DFT results

Formula; Symmetry; System; Theory; Remark; Result
Mn₂TiS₄; C2/m, No. 12; -; DFT-PBEsol; -; shortest interatomic distance 2.270 Å
TlCdBr₃; Pnma, No. 62; -; hybrid DFT (HSE06); -; computed band gap 3.56 eV
Mg₂ZrRh; C2/m, No. 12; neutral Zr vacancy (VZr), 32-atom supercell; DFT (r2SCAN); -; "mean radial shift ⟨Δr⟩ of the defect's first neighbours (negative if inward) -0.047 Å; greatest distance moved by any host atom 0.244 Å"
Rb₂ZrBr₆(111) surface; Fm3̄m, No. 225; film thickness 6.1 Å; HISS; -; ionization potential (IP) 7.67 eV
B19 WIr; -; -; DFT (LDA); -; near-Fermi-level density of states (DOS, window half-width ≈ 0.4 eV) 0.636 states/eV per atom
NbMo₃C₂N₂; P6̄m2, No. 187; neutral Mo vacancy (VMo) (next to 6 C), 32 atoms per supercell, pure elements as reference; DFT (LDA); doubtful: it includes the strain energy of another functional's geometry; defect formation energy 6.75 eV
Po3Bi2; R-3m; sheet, 1 layer; rev-vdW-DF2; -; ionization potential (IP) 5.10 eV
MgTiF₆; R3̄, No. 148; Au on the Mg site (AuMg), 1 out of 4; r2SCAN+D3(BJ)-ATM; -; "total spin magnetic moment of the cell 1 Bohr magnetons; largest atomic spin magnetic moment 0.674 Bohr magnetons"
Mg₂Pd₂Ga₃; -; thin (001)-oriented layer, thickness t ≈ 12 Å (ordered-cell indices), Al substitution at the outermost Ga sites; HSE12s; -; near-Fermi-level density of states (DOS, window half-width ≈ 0.2 eV) 0.292 states/eV per atom
ZrNiGe₂; P4/nmm, No. 129; neutral Zr antisite on the Ni site (ZrNi), 32 atoms per supercell, pure elements as reference; DFT (r2SCAN); -; defect formation energy 1.01 eV
YZn₂Ga₂(100) surface; I4/mmm, No. 139; film thickness 10.1 Å; DFT-PBEsol; -; computed band gap 0.00 eV
AuGaBrI₃; P1, No. 1; -; TASK; -; conduction-band effective mass 1.18 mₑ
ZrCl₂I₂; P2/c, No. 13; S on the Cl site (SCl), 1 out of 12; r2SCAN+rVV10; -; "total spin magnetic moment of the cell 1 Bohr magnetons; largest atomic spin magnetic moment 0.419 Bohr magnetons"
Ti₅Se₄; I4/m, No. 87; W on the Ti site (WTi) (7-fold site), 1 out of 15; PET-OMat-S (machine-learned potential); -; substitution energy E_sub 2.06 eV
LaPtRhGe₂(100) surface; P4/nmm, No. 129; film thickness 6.4 Å; DFT-PBEsol; -; near-Fermi-level density of states (DOS, window half-width ≈ 0.2 eV) 0.769 states/eV per atom
In₆GaAs₇; Cm, No. 8; Se on the As site (SeAs) (site 3 of 7), 1 out of 21; TM; doubtful: it includes the strain energy of another functional's geometry; substitution energy E_sub -0.21 eV